DFT (r2SCAN) gives Cd1 Li2 S4 Si1 (space group Pmn2$_1$, no. 31) a mass per unit volume of 2.84 g/cm³, a formation energy ΔE$_{cp}$ relative to the most competing phases of -31 meV atom⁻¹ and a cohesive energy per atom of 3.73 eV/atom. Experimentally, it has a density of 2.88 g/cm³ (orthorhombic, X-ray density).
r2SCAN+rVV10 gives ordered Mg$_{0.25}$Zn$_{0.75}$Te (space group I$\bar{4}$2m, no. 121) a mass per unit volume of 5.15 g/cm³, a formation energy ΔE$_{cp}$ relative to the most competing phases of 13 meV atom⁻¹ and a cohesive energy per atom of 2.74 eV/atom.
r2SCAN+U gives namansilite (NaMnSi$_2$O$_6$) a mass per unit volume of 3.59 g/cm³ and a formation energy ΔE$_{cp}$ relative to the most competing phases of -15 meV atom⁻¹. Experiment gives it a density of 3.51 g/cm³ (clinopyroxene).
r2SCAN+rVV10 gives the nickel indium germanide Ni$_2$InGe (space group P2$_1$/m, no. 11) a mass per unit volume of 8.45 g/cm³, a formation energy ΔE$_{cp}$ relative to the most competing phases of 52 meV atom⁻¹, a cohesive energy per atom of 4.34 eV/atom and a density of states at the Fermi energy of 0.38 per eV per atom.
r2SCAN+rVV10 gives Al4 C1 O4 (space group Cmc2$_1$, no. 36) a mass per unit volume of 2.76 g/cm³, a formation energy ΔE$_{cp}$ relative to the most competing phases of 26 meV atom⁻¹ and a cohesive energy per atom of 6.31 eV/atom.
DFT (r2SCAN) predicts that the scandium nickel phosphide ScNi$_5$P$_2$ (space group Immm, no. 71) has a mass per unit volume of 6.85 g/cm³, a formation energy ΔE$_{cp}$ relative to the most competing phases of 38 meV atom⁻¹, a cohesive energy per atom of 4.97 eV/atom and a density of states at the Fermi energy of 0.65 per eV per atom.
r2SCAN+rVV10 gives As1 Se1 Y1 (space group P4/nmm, no. 129) a mass per unit volume of 6.11 g/cm³, a formation energy ΔE$_{cp}$ relative to the most competing phases of 21 meV atom⁻¹, a cohesive energy per atom of 5.04 eV/atom and a density of states at the Fermi energy of 0.12 per eV per atom.
vdW-DF-cx gives the zirconium aluminum antimonide Zr$_2$AlSb$_3$ (space group P$\bar{4}$m2, no. 115) a mass per unit volume of 7.16 g/cm³, a formation energy ΔE$_{cp}$ relative to the most competing phases of -17 meV atom⁻¹ and a density of states at the Fermi energy of 0.36 per eV per atom.